magnesium monoxide (MgO) [#225], F replacing O neighboring B replacing Mg, lowest-energy structure taken separately for each charge
functional: hybrid DFT (HSE06)
remark: the supercell may bias an open shell's anisotropy; not checked against measurements
change in formation energy at a hydrostatic volume change of -1.5% (charge +1, Fermi level at the valence band top): 45 meV
change in formation energy at a hydrostatic volume change of +1.5% (charge +1, Fermi level at the valence band top): -52 meV
change in formation energy at -2% biaxial strain in the (001) plane in the most favourable orientation (charge +1, Fermi level at the valence band top): 72 meV
change in formation energy at +2% biaxial strain in the (001) plane in the most favourable orientation (charge +1, Fermi level at the valence band top): -151 meV
change in formation energy at -1% strain under uniaxial stress along [110] in the most favourable orientation (charge +1, Fermi level at the valence band top): 13 meV
change in formation energy at +1% strain under uniaxial stress along [110] in the most favourable orientation (charge +1, Fermi level at the valence band top): -26 meV

gaseous NiCl2(OH2)⁺, doublet, cation of: aquadichloronickel
functional: ωB97X-D3(BJ)
Hirshfeld charge on the Ni atom: 0.55 e
least positive Hirshfeld charge on one Cl atom: 0.05 e
most positive Hirshfeld charge on one Cl atom: 0.06 e
Hirshfeld charge on the aqua ligand: 0.35 e
Hirshfeld spin population on the Ni atom: 1.62
lowest Hirshfeld spin population on one Cl atom: -0.37

Pd adatom on freestanding h-BN monolayer with one missing hexagonal ring (six atoms), at its landing site
functional: r2SCAN+rVV10
Bader charge of Pd: 0.00 e
Hirshfeld moment of Pd: 0.00 μB
net spin moment: 0 μB
shortest Pd-B distance: 1.94 Å

wurtzite AlN alloyed with Mg and Zr at 12.5% and 12.5% of the cation sites, respectively, zero external stress, random alloy modelled by one Al₃₆Mg₆Zr₆N₄₈ SQS
functional: hybrid DFT (HSE06)
remark: the same calculation in r2SCAN+rVV10 missed its lab check
optical permittivity perpendicular to c: 4.58
optical permittivity along c: 4.81

wolfram (W) [#229], W interstitial, two W atoms sharing one W site, pair axis roughly ∥ ⟨1-22⟩
functional: DFT (r2SCAN)
remark: not checked against measurements
formation energy: 10.71 eV

gaseous GaHBr2⁻, doublet, anion of: dibromohydridogallium
functional: ωB97X-D3(BJ)
harmonic wavenumber (mode 1 of 6 in ascending order): 75 cm-1
harmonic wavenumber (mode 2 of 6 in ascending order): 228 cm-1
harmonic wavenumber (mode 3 of 6 in ascending order): 236 cm-1
harmonic wavenumber (mode 4 of 6 in ascending order): 513 cm-1
harmonic wavenumber (mode 5 of 6 in ascending order): 552 cm-1
harmonic wavenumber (mode 6 of 6 in ascending order): 1755 cm-1

initially clean Si(111)-(2×2) adatom–rest-atom surface after adsorption of 7.8 H atoms per nm², reaction H(g) → H(surface), simulation cell with a 1.53 nm² cross-section parallel to the surface
functional: RPBE//r2SCAN+rVV10
remark: r2SCAN+rVV10 missed its lab check on metals; a rebuilt layer, which a real surface needn't reach
mean reaction energy (from zero up to this coverage): -3.05 eV

a-Si₃N₄ with 4.3 NH₂/nm² and 4.3 NH/nm², RuO4 adsorbed on a full inhibitor layer of butyltrihydroxysilane (bound by Si(nBu)(OH)3 + NH2* → SiC4H11O3* + NH3; 3.4 per nm²), cell footprint 1.16 nm²
functional: transition-state theory on rev-vdW-DF2//r2SCAN+rVV10
remark: not checked against measurements; one patch of a glass that a learned potential made; the slab has a lower form; with estimated vibrations
log10 of the rate constant of molecular desorption in s⁻¹ (150 °C): 12.9

Si substituting for Al at the coincidence interface of RuAl(110) with Si-terminated 3C-SiC(111), areal solute density 1/1.64 nm⁻², commensurate 13:20 surface cells, θ = 16.1°, ε(SiC) = 0.8%, -1.3%
functional: DFT (r2SCAN)
remark: this method missed its lab check; an idealized interface, with no sites tried inside the SiC; the host has moments that may be an artifact
Rice-Wang change in the work of separation per solute atom (negative if embrittling) (solute on the RuAl fracture surface): 0.08 eV
change in the work of separation per area (solute on the RuAl fracture surface): 0.01 J/m²

gas-phase reaction Zr(NHiPr)(NMe2)3 → ZrH(NMe2)3 + HN=CMe2
functional: transition-state theory on CCSD(T)//PBE0-D3(BJ)
remark: not checked against measurements; the saddle lies below the separated products
log10 of the high-pressure rate constant in s⁻¹ (200 °C): -3.5
log10 of the high-pressure rate constant in s⁻¹ (300 °C): -0.6
log10 of the high-pressure rate constant in s⁻¹ (400 °C): 1.5

amorphous InGaZnO4 of low density (4.75 g/cm³), O atom (bonded to 2 In, 1 Ga and 1 Zn at 1.87 to 2.22 Å), defect-free, quenched sample 4
functional: DFT (r2SCAN)
remark: such values missed their lab check; a learned potential made the glass
quadrupole coupling C_Q of ¹⁷O: -2.27 MHz
field-gradient asymmetry η: 0.27

amorphous In-Ga-O with In:Ga = 3:1, O atom (bonded to 3 In and 1 Ga at 1.97 to 2.30 Å), quenched structure 2, no defects
functional: DFT (r2SCAN)
remark: such values missed their lab check; a learned potential made the glass
quadrupole coupling C_Q of ¹⁷O: 2.34 MHz
field-gradient asymmetry η: 0.75

wurtzite AlN alloyed with Zn and Zr at 8.33% and 8.33% of the cation sites, respectively, (0001) growth plane, -3% biaxial strain, disorder represented by a single quasi-random Al₄₀Zn₄Zr₄N₄₈ supercell
functional: DFT-LDA
remark: not checked against measurements
longitudinal sound speed along c at open circuit: 10.11 km/s

reaction H2O* + O* → 2 OH* on N-terminated ε-TaN(10-11)
functional: optB88-vdW//rev-vdW-DF2
remark: not checked against measurements
reaction energy (each species adsorbed separately): -0.71 eV

amorphous HfF4, reaction Hf(HCOO)3* + F* + HCOOH(g) → Hf(HCOO)4* + HF(g) at a top Hf atom (originally bonded to 6 F), 1.39 nm² cell
functional: RPBE//r2SCAN+rVV10
remark: not checked against measurements; one site of one small amorphous model
reaction energy of the ligand's uptake: 0.59 eV

Cu [Fm-3m], Si on Cu's site at the extrinsic stacking fault on (111)
functional: RPBE on r2SCAN geometries
remark: not checked against measurements
segregation energy (on the site nearest the fault plane, negative if bound): -0.062 eV

hydrogen-covered 4H-SiC(112̄0), reaction NH2(g) + H* → NH3(g) (abstraction by a radical) at a surface Si atom, cell cross-section 1.07 nm² parallel to the surface
functional: r2SCAN+rVV10
remark: this method missed its lab check on barriers; no saddle was found
activation barrier (from the start of the path): 0.00 eV
overall barrier (largest rise from any state to a later one, desorption included): 0.21 eV

gas-phase reaction NbF3 → NbF2 + F
functional: a collision-limit estimate on ωB97M-V//PBE0-D3(BJ) with Lindemann falloff
remark: not checked against measurements; a ground state's spin is unsure
log10 of an upper bound on the rate constant in s⁻¹ (300 °C, in 100 Pa of N2): -36.3

bare Co(0001) versus amorphous SiO2 with 4.1 OH per nm², initial uptake of HfCl4 after the inhibitor ethanol (100 Pa; a layer with a one-molecule gap in each cell wherever it stays), precursor at 10 Pa
functional: transition-state theory on rev-vdW-DF2//r2SCAN+rVV10 (no better than guessing on published processes)
remark: this method missed its lab check on sticking probabilities; first steps on ideal surfaces, not a film's selectivity; one patch of a glass that a learned potential made; the limits are for a further step that takes 1 s or no time; the slab has a lower form; this approach missed its lab check on selectivity; uptake on Co(0001) is rough
lower limit of log10 of the uptake rate on Co(0001) over that on SiO2 (150 °C): -6.9
lower limit of log10 of the uptake rate on Co(0001) over that on SiO2 (350 °C): -5.6
upper limit of log10 of the uptake rate on Co(0001) over that on SiO2 (150 °C): -5.8
upper limit of log10 of the uptake rate on Co(0001) over that on SiO2 (350 °C): -3.9

gas-phase dissociation LaH(vinyl)2 → LaH(vinyl) + C2H3
functional: B2GP-PLYP-D3(BJ)//ωB97X-D3(BJ)
remark: not checked against measurements
bond dissociation energy at 0 K: 3.40 eV

a free-standing (100) film of 6 cation layers cut from non-polar orthorhombic (Pbcn) Hf0.5Zr0.5O2, indexed on a 4.9 × 5.7 × 5.2 Å cell, Hf and Zr in alternate planes, at -1.5% biaxial strain, bare
functional: r2SCAN+rVV10
remark: not checked against measurements; it may have no barrier to the lower form; only metastable; the k-mesh can miss a band edge
electron affinity (from the bulk band edge, face with the higher vacuum level): 3.09 eV
electron affinity (from the bulk band edge, face with the lower vacuum level): 2.65 eV

gaseous FeCp(SiH3)(CO)2, name: dicarbonyl(cyclopentadienyl)(silyl)iron
functional: ωB97M-V without VV10//ωB97X-D3(BJ)
remark: not checked against measurements
mean static electronic polarizability: 19.8 Å³

c-boron monophosphide, N replacing P, neutral charge state
functional: PBEsol (partly with r2SCAN force constants) + T-matrix and Boltzmann transport
remark: the same calculation in r2SCAN missed its lab check
threshold defect concentration (lowering the lattice thermal conductivity at 300 K by 10%): 2.7e+19 cm⁻³
threshold defect concentration (lowering the lattice thermal conductivity at 300 K by 50%): 4.5e+20 cm⁻³

CCHC(CC)CHCHCC adsorbed on O-precovered Ru(0001) with 9.8 O atoms per nm², 1.02 nm² of surface per periodic cell
functional: optB88-vdW//rev-vdW-DF2
remark: the same calculation in rev-vdW-DF2 missed its lab check on clean surfaces; the layer rearranges into a higher form than its reference, and a lower one may exist; an adsorbed state may be short-lived
formation energy (against CH4(g) and H2(g)): 14.13 eV
change in adsorption energy from the clean surface (positive if weaker): 3.93 eV

an isolated pair of neutral Ag and Hg atoms, lowest electronic state found, head-on collision, by centre-of-mass energy
functional: scalar-relativistic LDA
remark: not checked against measurements
distance of closest approach (at 1000 eV): 0.753 Å
distance of closest approach (at 3000 eV): 0.554 Å

α-quartz SiO2 [P3221], Ga on Si's site next to interstitial H, net spin 0 μB at charge 0 and 1 μB at charge -1
functional: DFT (r2SCAN)
remark: it has rearranged away from the named sites; one charge is never the lowest (negative U)
mass-weighted displacement ΔQ between the charge states (0/-1): 8.59 amu^½ Å
largest displacement of an atom between the charge states (0/-1): 0.86 Å

orthorhombic calcium hafnium oxide [#62]
functional: r2SCAN+rVV10 with PBEsol's Born charges and ε∞
static permittivity (at 0 K): 27

the gas-phase reaction Ti2F8 → 2 TiF4
functional: PBE0-D3(BJ)
remark: not checked against measurements
dissociation enthalpy at 298 K: 23.9 kJ/mol
reaction entropy at 298 K and 1 bar: 146 J/(mol K)

MoO₂(NH)Cl₂/β-Mo₂N(001) (mixed Mo/N termination)
functional: rev-vdW-DF2
net Bader charge on the adsorbate: -1.82 e
work function change on adsorption (one adsorbate per 1.08 nm²): 1.16 eV
highest harmonic wavenumber of the adsorbate: 3375 cm-1

the gas-phase reaction WO2Br2 + H2 → WO2HBr + HBr
functional: transition-state theory on r2SCAN-D4//PBE0-D3(BJ)
remark: not checked against measurements
log10 of the rate per molecule in s⁻¹ under 100 Pa of the co-reactant (200 °C): -11.5
log10 of the rate per molecule in s⁻¹ under 100 Pa of the co-reactant (300 °C): -8.8
log10 of the rate per molecule in s⁻¹ under 100 Pa of the co-reactant (400 °C): -6.9

monoclinic gallia, Ni replacing Ga, charge 0, spin 1/2, on the Ga site with 6 O at a mean 2.00 Å, about C1 symmetry, nucleus: Ga with 6 O at 1.90 to 2.12 Å, 3.04 Å from the atom with the most spin
functional: PBEsol on HSE06 geometries
remark: the isotropic part lacks core polarization
isotropic ⁶⁹Ga hyperfine coupling a: -16.0 MHz
axial ⁶⁹Ga hyperfine coupling b (A∥ = a + 2b): -0.85 MHz

C substituting for one Co atom at a depth of 0.7 Å in Si-terminated CoSi₂(111)
functional: RPBE on rescaled rev-vdW-DF2 geometries
remark: the same calculation in rev-vdW-DF2 missed its lab check on pure metals; the thin clean slab is slightly more stable with its upper planes slid
substitution energy (C taken from gaseous CH4 minus 2 H2, Co returned to ferromagnetic solid Co): 4.31 eV
segregation energy (from the like site 3.8 Å deep, negative if this site is favored): -0.27 eV